Calculations on the CuTi₂Zn₃(202̄1) surface (P6₃/mmc, no. 194) with DFT (r2SCAN) yield a surface formation energy of 1.8 J/m2.